DFT results

compound & case & theory & remark & result \\
\hline
reaction of the SiGe model cluster Ge(OH)$_3$-SiH$_3$ with OH⁻ and N(CH$_3$)$_4$⁺ in water that breaks the Ge–Si bond & 3 additional explicit water molecules, 1 M preassociated etchant, associative pathway & LC-ωPBE-D3(BJ)/SMD//B3LYP-D4 & this method missed its lab check; ωB97M-V's barriers for Ge and SiGe are far above those from measured etch rates & overall free-energy barrier ΔG‡ (25 °C, largest climb from the reactants or any earlier minimum) 94.5 kJ mol⁻¹; log10 k (Eyring, per bond, k in s⁻¹, 25 °C, 1 M preassociated etchant) -3.8 \\
oxo-transfer reaction RhH(CO)$_3$ + N$_2$O → RhH(O)(CO)$_3$ + N$_2$ in the gas phase & - & ωB97M-V//ωB97X-D3(BJ) & this method missed its lab check on transition metals' reaction enthalpies; a species has a lower, rearranged form & ΔH$_r$(T = 298 K) -1.2 kJ mol⁻¹; Δ$_r$G(100 °C, 1 bar) -2.0 kJ mol⁻¹; Δ$_r$G(200 °C, 1 bar) -2.2 kJ mol⁻¹; Δ$_r$G(300 °C, 1 bar) -2.5 kJ mol⁻¹; Δ$_r$G(400 °C, 1 bar) -2.7 kJ mol⁻¹ \\